DFT results

Q: What does AMSET without the carriers' screening of phonons (r2SCAN's bands fitted to HSE06's, with spin-orbit coupling) give for silver gallium aluminum sulfide (Ag2GaAlS4) (space group I-4)?
A: The μe (AMSET, 600 K) is 80 cm²/Vs, the AMSET-calculated power factor (PF) at 600 K, maximised over electron concentration is 4.1 μW/(cm K²), the thermoelectric power from AMSET for 10¹⁹ electrons/cm³ at 600 K is -201 uV/K, the maximum figure of merit zT under electron doping at 600 K using an assumed lattice thermal conductivity is 0.21, the electron drift mobility along the second-best axis at T = 600 K from AMSET is 77 cm²/Vs and the polar optical phonon scattering rate of electrons in the pure crystal at 600 K is 84.5 per ps.

Task: estimate the AMSET without the carriers' screening of phonons (r2SCAN's bands fitted to HSE06's, with spin-orbit coupling) result for ScAlCO (space group P63mc).
Answer: μe (AMSET, 600 K) 23 cm²/Vs, AMSET-calculated power factor (PF) at 600 K, maximised over electron concentration 19.3 μW/(cm K²), thermoelectric power from AMSET for 10¹⁹ electrons/cm³ at 600 K -423 uV/K, maximum figure of merit zT under electron doping at 600 K using an assumed lattice thermal conductivity 0.69, electron drift mobility along the second-best axis at T = 600 K from AMSET 31 cm²/Vs and polar optical phonon scattering rate of electrons in the pure crystal at 600 K 116.8 per ps

Q: What does AMSET, without screening, in r2SCAN with spin-orbit coupling give for Ga4GeSb2Se (space group I-42m) (temperature: 600, carriers: electrons, doping: 19)?
A: The μe (AMSET, 600 K) is 897 cm²/Vs and the thermoelectric power from AMSET for 10¹⁹ electrons/cm³ at 600 K is -188 uV/K.

Q: What does AMSET without the carriers' screening of phonons (r2SCAN's bands fitted to HSE06's, with spin-orbit coupling) give for Mg3ZnTe4 (space group I-42m) (temperature: 600, bands: hse06, carriers: electrons, doping: 19)?
A: The μe (AMSET, 600 K) is 104 cm²/Vs, the electron drift mobility along the second-best axis at T = 600 K from AMSET is 102 cm²/Vs, the Fröhlich scattering fraction for electrons in the impurity-free crystal at 600 K is 97 %, the polar optical phonon scattering rate of electrons in the pure crystal at 600 K is 82.6 per ps, the electron mobility at n = 10¹⁹ cm⁻³ and 600 K (AMSET) is 72 cm²/Vs and the electrical conductivity at an electron concentration of 10¹⁹ cm⁻³ and 600 K (AMSET) is 116 S/cm.

Q: What does AMSET without the carriers' screening of phonons (r2SCAN's bands fitted to HSE06's, with spin-orbit coupling) give for Ag2CdSiTeS3 (space group Cm)?
A: The μe (AMSET, 600 K) is 75 cm²/Vs, the AMSET-calculated power factor (PF) at 600 K, maximised over electron concentration is 4.1 μW/(cm K²), the thermoelectric power from AMSET for 10¹⁹ electrons/cm³ at 600 K is -198 uV/K, the maximum figure of merit zT under electron doping at 600 K using an assumed lattice thermal conductivity is 0.21, the electron drift mobility along the second-best axis at T = 600 K from AMSET is 73 cm²/Vs and the polar optical phonon scattering rate of electrons in the pure crystal at 600 K is 98.2 per ps.

Q: What does AMSET without the carriers' screening of phonons (r2SCAN's bands fitted to HSE06's, with spin-orbit coupling) give for Cu2Ga2TeSe3 (space group C2)?
A: The μe (AMSET, 600 K) is 489 cm²/Vs, the thermoelectric power from AMSET for 10¹⁹ electrons/cm³ at 600 K is -142 uV/K, the electron drift mobility along the second-best axis at T = 600 K from AMSET is 500 cm²/Vs, the polar optical phonon scattering rate of electrons in the pure crystal at 600 K is 24.4 per ps, the Fröhlich scattering fraction for electrons in the impurity-free crystal at 600 K is 93 % and the electrical conductivity at an electron concentration of 10¹⁹ cm⁻³ and 600 K (AMSET) is 439 S/cm.

Task: estimate the AMSET without the carriers' screening of phonons (r2SCAN's bands fitted to HSE06's, with spin-orbit coupling) result for magnesium indium selenide (Mg2In2Se5) (space group P-3m1).
Answer: μe (AMSET, 600 K) 77 cm²/Vs, AMSET-calculated power factor (PF) at 600 K, maximised over electron concentration 2.6 μW/(cm K²), thermoelectric power from AMSET for 10¹⁹ electrons/cm³ at 600 K -161 uV/K, maximum figure of merit zT under electron doping at 600 K using an assumed lattice thermal conductivity 0.14, electron drift mobility along the second-best axis at T = 600 K from AMSET 82 cm²/Vs and polar optical phonon scattering rate of electrons in the pure crystal at 600 K 130.1 per ps

Q: What does AMSET without the carriers' screening of phonons (r2SCAN's bands fitted to HSE06's, with spin-orbit coupling) give for potassium silver tantalum telluride (K2AgTaTe4) (space group Fddd)?
A: The μe (AMSET, 600 K) is 1 cm²/Vs, the AMSET-calculated power factor (PF) at 600 K, maximised over electron concentration is 2.6 μW/(cm K²), the thermoelectric power from AMSET for 10¹⁹ electrons/cm³ at 600 K is -530 uV/K, the maximum figure of merit zT under electron doping at 600 K using an assumed lattice thermal conductivity is 0.15, the electron drift mobility along the second-best axis at T = 600 K from AMSET is 1 cm²/Vs and the polar optical phonon scattering rate of electrons in the pure crystal at 600 K is 560.2 per ps.

Q: What does AMSET without the carriers' screening of phonons (r2SCAN's bands fitted to HSE06's, with spin-orbit coupling) give for mercury cadmium sulfide (Hg2CdS3) (space group Cc)?
A: The μe (AMSET, 600 K) is 161 cm²/Vs, the AMSET-calculated power factor (PF) at 600 K, maximised over electron concentration is 3.2 μW/(cm K²), the thermoelectric power from AMSET for 10¹⁹ electrons/cm³ at 600 K is -127 uV/K, the maximum figure of merit zT under electron doping at 600 K using an assumed lattice thermal conductivity is 0.17, the electron drift mobility along the second-best axis at T = 600 K from AMSET is 159 cm²/Vs and the polar optical phonon scattering rate of electrons in the pure crystal at 600 K is 88.3 per ps.

Q: What does AMSET, without screening, in r2SCAN with spin-orbit coupling give for CoSbS (cobalt sulfoantimonide) (space group P213) (temperature: 600, carriers: electrons, doping: 19)?
A: The μe (AMSET, 600 K) is 17 cm²/Vs, the thermoelectric power from AMSET for 10¹⁹ electrons/cm³ at 600 K is -569 uV/K and the AMSET-calculated power factor (PF) at 600 K, maximised over electron concentration is 70.9 μW/(cm K²).

Q: What does AMSET without the carriers' screening of phonons (r2SCAN's bands fitted to HSE06's, with spin-orbit coupling) give for BeCdGe2P4 (space group I-4)?
A: The μe (AMSET, 600 K) is 167 cm²/Vs, the thermoelectric power from AMSET for 10¹⁹ electrons/cm³ at 600 K is -349 uV/K, the electron drift mobility along the second-best axis at T = 600 K from AMSET is 175 cm²/Vs, the polar optical phonon scattering rate of electrons in the pure crystal at 600 K is 24.7 per ps, the Fröhlich scattering fraction for electrons in the impurity-free crystal at 600 K is 92 % and the electrical conductivity at an electron concentration of 10¹⁹ cm⁻³ and 600 K (AMSET) is 158 S/cm.

Q: What does AMSET without the carriers' screening of phonons (r2SCAN's bands fitted to HSE06's, with spin-orbit coupling) give for InSb3Se6 (space group P21/m)?
A: The μe (AMSET, 600 K) is 36 cm²/Vs, the AMSET-calculated power factor (PF) at 600 K, maximised over electron concentration is 5.0 μW/(cm K²), the thermoelectric power from AMSET for 10¹⁹ electrons/cm³ at 600 K is -272 uV/K, the maximum figure of merit zT under electron doping at 600 K using an assumed lattice thermal conductivity is 0.26, the electron drift mobility along the second-best axis at T = 600 K from AMSET is 41 cm²/Vs and the polar optical phonon scattering rate of electrons in the pure crystal at 600 K is 144.5 per ps.

Q: What does AMSET, without screening, in r2SCAN with spin-orbit coupling give for MgBeSi2P4 (space group I-4) (temperature: 600, carriers: electrons, doping: 19)?
A: The μe (AMSET, 600 K) is 127 cm²/Vs, the thermoelectric power from AMSET for 10¹⁹ electrons/cm³ at 600 K is -302 uV/K and the AMSET-calculated power factor (PF) at 600 K, maximised over electron concentration is 26.6 μW/(cm K²).

Task: estimate the AMSET without the carriers' screening of phonons (r2SCAN's bands fitted to HSE06's, with spin-orbit coupling) result for spinel sodium wolframate.
Answer: μe (AMSET, 600 K) 0.0 cm²/Vs, AMSET-calculated power factor (PF) at 600 K, maximised over electron concentration 1.3 μW/(cm K²), thermoelectric power from AMSET for 10¹⁹ electrons/cm³ at 600 K -645 uV/K, maximum figure of merit zT under electron doping at 600 K using an assumed lattice thermal conductivity 0.08, electron drift mobility along the second-best axis at T = 600 K from AMSET 0.0 cm²/Vs and polar optical phonon scattering rate of electrons in the pure crystal at 600 K 120.1 per ps

Q: What does AMSET, without screening, in r2SCAN with spin-orbit coupling give for Ag3TaS4 (space group P-43m) (temperature: 600, carriers: electrons, doping: 19)?
A: The μe (AMSET, 600 K) is 24 cm²/Vs, the thermoelectric power from AMSET for 10¹⁹ electrons/cm³ at 600 K is -386 uV/K and the AMSET-calculated power factor (PF) at 600 K, maximised over electron concentration is 5.5 μW/(cm K²).

Q: What does AMSET without the carriers' screening of phonons (r2SCAN's bands fitted to HSE06's, with spin-orbit coupling) give for magnesium beryllium telluride (MgBeTe2) (space group I-42d)?
A: The μe (AMSET, 600 K) is 48 cm²/Vs, the AMSET-calculated power factor (PF) at 600 K, maximised over electron concentration is 7.7 μW/(cm K²), the thermoelectric power from AMSET for 10¹⁹ electrons/cm³ at 600 K is -268 uV/K, the maximum figure of merit zT under electron doping at 600 K using an assumed lattice thermal conductivity is 0.27, the electron drift mobility along the second-best axis at T = 600 K from AMSET is 54 cm²/Vs and the polar optical phonon scattering rate of electrons in the pure crystal at 600 K is 86.5 per ps.

Task: estimate the AMSET without the carriers' screening of phonons (r2SCAN's bands fitted to HSE06's, with spin-orbit coupling) result for cadmium zinc telluride (Cd2ZnTe3) (space group Cc).
Answer: μe (AMSET, 600 K) 240 cm²/Vs, AMSET-calculated power factor (PF) at 600 K, maximised over electron concentration 4.8 μW/(cm K²), thermoelectric power from AMSET for 10¹⁹ electrons/cm³ at 600 K -133 uV/K, maximum figure of merit zT under electron doping at 600 K using an assumed lattice thermal conductivity 0.24, electron drift mobility along the second-best axis at T = 600 K from AMSET 237 cm²/Vs and polar optical phonon scattering rate of electrons in the pure crystal at 600 K 57.6 per ps

Q: What does AMSET without the carriers' screening of phonons (r2SCAN's bands fitted to HSE06's, with spin-orbit coupling) give for monoclinic Ga2S3 (space group Cc)?
A: The μe (AMSET, 600 K) is 38 cm²/Vs, the AMSET-calculated power factor (PF) at 600 K, maximised over electron concentration is 2.9 μW/(cm K²), the thermoelectric power from AMSET for 10¹⁹ electrons/cm³ at 600 K is -226 uV/K, the maximum figure of merit zT under electron doping at 600 K using an assumed lattice thermal conductivity is 0.15, the electron drift mobility along the second-best axis at T = 600 K from AMSET is 31 cm²/Vs and the polar optical phonon scattering rate of electrons in the pure crystal at 600 K is 143.4 per ps.

Q: What does AMSET without the carriers' screening of phonons (r2SCAN's bands fitted to HSE06's, with spin-orbit coupling) give for copper magnesium gallium selenide (CuMg2GaSe4) (space group I-4) (temperature: 600, bands: hse06, carriers: electrons, doping: 19)?
A: The μe (AMSET, 600 K) is 116 cm²/Vs, the electron drift mobility along the second-best axis at T = 600 K from AMSET is 113 cm²/Vs, the Fröhlich scattering fraction for electrons in the impurity-free crystal at 600 K is 96 %, the polar optical phonon scattering rate of electrons in the pure crystal at 600 K is 73.6 per ps, the electron mobility at n = 10¹⁹ cm⁻³ and 600 K (AMSET) is 82 cm²/Vs and the electrical conductivity at an electron concentration of 10¹⁹ cm⁻³ and 600 K (AMSET) is 131 S/cm.

Q: What does AMSET without the carriers' screening of phonons (r2SCAN's bands fitted to HSE06's, with spin-orbit coupling) give for 2H β-gallium monoselenide?
A: The μe (AMSET, 600 K) is 113 cm²/Vs, the AMSET-calculated power factor (PF) at 600 K, maximised over electron concentration is 34.6 μW/(cm K²), the thermoelectric power from AMSET for 10¹⁹ electrons/cm³ at 600 K is -313 uV/K, the maximum figure of merit zT under electron doping at 600 K using an assumed lattice thermal conductivity is 0.78, the electron drift mobility along the second-best axis at T = 600 K from AMSET is 117 cm²/Vs and the polar optical phonon scattering rate of electrons in the pure crystal at 600 K is 56.6 per ps.

Task: estimate the AMSET, without screening, in r2SCAN with spin-orbit coupling result for AgGa2AsSe2 (space group I-4m2) (temperature: 600, carriers: electrons, doping: 19).
Answer: μe (AMSET, 600 K) 547 cm²/Vs, thermoelectric power from AMSET for 10¹⁹ electrons/cm³ at 600 K -111 uV/K and AMSET-calculated power factor (PF) at 600 K, maximised over electron concentration 6.0 μW/(cm K²)

Q: What does AMSET without the carriers' screening of phonons (r2SCAN's bands fitted to HSE06's, with spin-orbit coupling) give for mercury cadmium selenide (HgCd2Se3) (space group Cc)?
A: The μe (AMSET, 600 K) is 237 cm²/Vs, the AMSET-calculated power factor (PF) at 600 K, maximised over electron concentration is 3.4 μW/(cm K²), the thermoelectric power from AMSET for 10¹⁹ electrons/cm³ at 600 K is -110 uV/K, the maximum figure of merit zT under electron doping at 600 K using an assumed lattice thermal conductivity is 0.18, the electron drift mobility along the second-best axis at T = 600 K from AMSET is 234 cm²/Vs and the polar optical phonon scattering rate of electrons in the pure crystal at 600 K is 75.6 per ps.

Q: What does AMSET without the carriers' screening of phonons (r2SCAN's bands fitted to HSE06's, with spin-orbit coupling) give for BiSb3Te6 (space group R3m) (temperature: 600, bands: hse06, carriers: electrons, doping: 19)?
A: The μe (AMSET, 600 K) is 110 cm²/Vs, the electron drift mobility along the second-best axis at T = 600 K from AMSET is 127 cm²/Vs, the Fröhlich scattering fraction for electrons in the impurity-free crystal at 600 K is 87 %, the polar optical phonon scattering rate of electrons in the pure crystal at 600 K is 66.7 per ps, the electron mobility at n = 10¹⁹ cm⁻³ and 600 K (AMSET) is 105 cm²/Vs and the electrical conductivity at an electron concentration of 10¹⁹ cm⁻³ and 600 K (AMSET) is 351 S/cm.

Q: What does AMSET without the carriers' screening of phonons (r2SCAN's bands fitted to HSE06's, with spin-orbit coupling) give for Cu2ZnGeSe2S2 (space group Pmn21)?
A: The μe (AMSET, 600 K) is 207 cm²/Vs, the AMSET-calculated power factor (PF) at 600 K, maximised over electron concentration is 6.8 μW/(cm K²), the thermoelectric power from AMSET for 10¹⁹ electrons/cm³ at 600 K is -184 uV/K, the maximum figure of merit zT under electron doping at 600 K using an assumed lattice thermal conductivity is 0.33, the electron drift mobility along the second-best axis at T = 600 K from AMSET is 214 cm²/Vs and the polar optical phonon scattering rate of electrons in the pure crystal at 600 K is 37.5 per ps.

Q: What does AMSET without the carriers' screening of phonons (r2SCAN's bands fitted to HSE06's, with spin-orbit coupling) give for strontium magnesium phosphide (SrMg2P2) (space group P-3m1)?
A: The μe (AMSET, 600 K) is 25 cm²/Vs, the AMSET-calculated power factor (PF) at 600 K, maximised over electron concentration is 19.1 μW/(cm K²), the thermoelectric power from AMSET for 10¹⁹ electrons/cm³ at 600 K is -411 uV/K, the maximum figure of merit zT under electron doping at 600 K using an assumed lattice thermal conductivity is 0.69, the electron drift mobility along the second-best axis at T = 600 K from AMSET is 34 cm²/Vs and the polar optical phonon scattering rate of electrons in the pure crystal at 600 K is 166.4 per ps.

Q: What does AMSET without the carriers' screening of phonons (r2SCAN's bands fitted to HSE06's, with spin-orbit coupling) give for Ba3In2P4 (space group C2/c)?
A: The μe (AMSET, 600 K) is 8 cm²/Vs, the AMSET-calculated power factor (PF) at 600 K, maximised over electron concentration is 8.3 μW/(cm K²), the thermoelectric power from AMSET for 10¹⁹ electrons/cm³ at 600 K is -444 uV/K, the maximum figure of merit zT under electron doping at 600 K using an assumed lattice thermal conductivity is 0.40, the electron drift mobility along the second-best axis at T = 600 K from AMSET is 6 cm²/Vs and the polar optical phonon scattering rate of electrons in the pure crystal at 600 K is 259.3 per ps.

Q: What does AMSET without the carriers' screening of phonons (r2SCAN's bands fitted to HSE06's, with spin-orbit coupling) give for strontium bismuth telluride (SrBi2Te4) (space group R-3m)?
A: The μe (AMSET, 600 K) is 110 cm²/Vs, the AMSET-calculated power factor (PF) at 600 K, maximised over electron concentration is 3.6 μW/(cm K²), the thermoelectric power from AMSET for 10¹⁹ electrons/cm³ at 600 K is -139 uV/K, the maximum figure of merit zT under electron doping at 600 K using an assumed lattice thermal conductivity is 0.17, the electron drift mobility along the second-best axis at T = 600 K from AMSET is 160 cm²/Vs and the polar optical phonon scattering rate of electrons in the pure crystal at 600 K is 100.6 per ps.

Q: What does AMSET without the carriers' screening of phonons (r2SCAN's bands fitted to HSE06's, with spin-orbit coupling) give for 4H-zinc monosulfide?
A: The μe (AMSET, 600 K) is 83 cm²/Vs, the AMSET-calculated power factor (PF) at 600 K, maximised over electron concentration is 3.7 μW/(cm K²), the thermoelectric power from AMSET for 10¹⁹ electrons/cm³ at 600 K is -188 uV/K, the maximum figure of merit zT under electron doping at 600 K using an assumed lattice thermal conductivity is 0.19, the electron drift mobility along the second-best axis at T = 600 K from AMSET is 82 cm²/Vs and the polar optical phonon scattering rate of electrons in the pure crystal at 600 K is 94.3 per ps.

Task: estimate the AMSET without the carriers' screening of phonons (r2SCAN's bands fitted to HSE06's, with spin-orbit coupling) result for BaCu2GeSe4 (space group P3121).
Answer: μe (AMSET, 600 K) 48 cm²/Vs, AMSET-calculated power factor (PF) at 600 K, maximised over electron concentration 9.5 μW/(cm K²), thermoelectric power from AMSET for 10¹⁹ electrons/cm³ at 600 K -305 uV/K, maximum figure of merit zT under electron doping at 600 K using an assumed lattice thermal conductivity 0.42, electron drift mobility along the second-best axis at T = 600 K from AMSET 50 cm²/Vs and polar optical phonon scattering rate of electrons in the pure crystal at 600 K 83.0 per ps

Q: What does AMSET without the carriers' screening of phonons (r2SCAN's bands fitted to HSE06's, with spin-orbit coupling) give for lead bismuth selenide (PbBi2Se4) (space group R-3m)?
A: The μe (AMSET, 600 K) is 165 cm²/Vs, the AMSET-calculated power factor (PF) at 600 K, maximised over electron concentration is 3.1 μW/(cm K²), the thermoelectric power from AMSET for 10¹⁹ electrons/cm³ at 600 K is -128 uV/K, the maximum figure of merit zT under electron doping at 600 K using an assumed lattice thermal conductivity is 0.14, the electron drift mobility along the second-best axis at T = 600 K from AMSET is 216 cm²/Vs and the polar optical phonon scattering rate of electrons in the pure crystal at 600 K is 79.7 per ps.

Q: What does AMSET without the carriers' screening of phonons (r2SCAN's bands fitted to HSE06's, with spin-orbit coupling) give for CdZn4Se4S (space group Imm2)?
A: The μe (AMSET, 600 K) is 127 cm²/Vs, the AMSET-calculated power factor (PF) at 600 K, maximised over electron concentration is 4.1 μW/(cm K²), the thermoelectric power from AMSET for 10¹⁹ electrons/cm³ at 600 K is -160 uV/K, the maximum figure of merit zT under electron doping at 600 K using an assumed lattice thermal conductivity is 0.20, the electron drift mobility along the second-best axis at T = 600 K from AMSET is 128 cm²/Vs and the polar optical phonon scattering rate of electrons in the pure crystal at 600 K is 85.4 per ps.

Q: What does AMSET without the carriers' screening of phonons (r2SCAN's bands fitted to HSE06's, with spin-orbit coupling) give for copper zinc indium sulfide (CuZn3InS5) (space group P1)?
A: The μe (AMSET, 600 K) is 88 cm²/Vs, the AMSET-calculated power factor (PF) at 600 K, maximised over electron concentration is 4.2 μW/(cm K²), the thermoelectric power from AMSET for 10¹⁹ electrons/cm³ at 600 K is -194 uV/K, the maximum figure of merit zT under electron doping at 600 K using an assumed lattice thermal conductivity is 0.21, the electron drift mobility along the second-best axis at T = 600 K from AMSET is 84 cm²/Vs and the polar optical phonon scattering rate of electrons in the pure crystal at 600 K is 83.0 per ps.